An O atom (bonded to 2 In and 1 Ga; 3.72 Å from the defect) at an O vacancy holding two H (charge +2; as one H on metal and a hydroxyl; the missing O was bonded to 3 In; nearest metals In at 2.1 Å, In at 2.1 Å, In at 2.2 Å, In at 3.0 Å and In at 3.5 Å) in amorphous indium gallium zinc oxide with an atomic ratio of In:Ga:Zn = 4:1:1 was studied in HSE06 on r2SCAN geometries (remark: such values missed their lab check; a learned potential made the glass; the structure isn't a minimum in HSE06), where its ¹⁷O QCC (C_Q) equals 5.13 MHz.